We ran DFT-r2SCAN on a Zn atom (bonded to 4 O; 3.59 Å from the defect) at an O vacancy (charge +2; the missing O was bonded to 1 In and 3 Zn; nearest metals Zn at 2.5 Å, In at 2.8 Å, Zn at 2.9 Å, Zn at 3.0 Å and Zn at 3.1 Å) in amorphous In-Zn-O with In:Zn = 1:2 (remark: such values missed their lab check; a learned potential made the glass) and found that its ⁶⁷Zn quadrupole coupling C_Q (eQV_zz/h) is 16.7 MHz and its ηQ is 0.15.

We ran HSE06 on r2SCAN geometries on a Zn atom (bonded to 4 O; 3.94 Å from the defect) at interstitial H (charge -1; as H on metal; nearest metals Zn at 1.7 Å, Zn at 1.8 Å, Zn at 1.9 Å, Ga at 3.5 Å and In at 3.5 Å) in In-Ga-Zn oxide (amorphous, 2:1:3 metal atomic ratio) (remark: such values missed their lab check; a learned potential made the glass; usually not the lowest form at this charge; includes a lasting rearrangement of the glass) and found that its ⁶⁷Zn quadrupole coupling C_Q (eQV_zz/h) is -21.6 MHz.